{"compound": "Ti₂Hf", "space_group": "C2/m", "system": "+1.2% uniaxial deformation along [001]", "method": "PBE", "calculated band gap [eV]": 0.00}
{"compound": "NaRbCO₃", "space_group": "P3m1", "method": "WC", "calculated band gap [eV]": 3.13}
{"compound": "In₂PAs", "space_group": "P-4m2", "method": "GW (G0W0 from PBE)", "calculated band gap [eV]": 0.59}
{"compound": "cubic BaTiO3", "space_group": "Pm-3m", "method": "PBEsol", "calculated band gap [eV]": 1.79, "measured": "band gap = 3.41 eV (thermal gap from high-temperature equilibrium conductivity (above 600 C), conductivity minimum vs PO2)"}
{"compound": "MgKAs", "space_group": "P4/nmm", "method": "RPBE", "calculated band gap [eV]": 1.11}
{"compound": "Ti₂CaBaO₆", "space_group": "P4/mmm", "system": "same cell size and shape as SrCaTi₂O₆", "method": "PBE", "calculated band gap [eV]": 1.93}
{"compound": "SnCdCu₂O₄", "space_group": "P-3m1", "method": "HSEsol", "calculated band gap [eV]": 0.00}
{"compound": "orthorhombic SiSe₂", "method": "LDA", "remark": "doubtful: it relaxed to a cell whose proportions differ from the given one's by over 8%", "calculated band gap [eV]": 1.33, "measured": "SiSe2 (phase not stated): band gap = 2.4 eV"}
{"compound": "TaCu₃As₂I₂", "space_group": "Cmm2", "system": "6 GPa", "method": "r²SCAN0", "calculated band gap [eV]": 1.46}
{"compound": "ZnSiN₂", "space_group": "P-6m2", "method": "RPBE+D3", "calculated band gap [eV]": 0.00}
{"compound": "AlCsO₂", "space_group": "Fd-3m", "system": "+2% biaxial strain parallel to (001)", "method": "PBEsol", "calculated band gap [eV]": 4.19}
{"compound": "Ga₃InO₆", "space_group": "Cm", "system": "3 GPa", "method": "HSE06@PBE", "calculated band gap [eV]": 3.45, "measured": "(In0.25Ga0.75)2O3 (alloy): band gap = 4.55 eV (film)"}
{"compound": "PbHgTe2", "space_group": "P3m1", "method": "LDA", "calculated band gap [eV]": 0.25}
{"compound": "MgCdZn2O4", "space_group": "P1", "system": "P1 order with 73% unlike pairs", "method": "SCAN", "calculated band gap [eV]": 1.24}
{"compound": "TiSi₂GeO₈", "space_group": "P-1", "system": "12 GPa", "method": "PBEsol", "calculated band gap [eV]": 1.74}
{"compound": "YAgCs₂F₆", "space_group": "Fm-3m", "system": "same cell size and shape as Cs₂NaYF₆", "method": "PBE0@PBE", "calculated band gap [eV]": 6.14}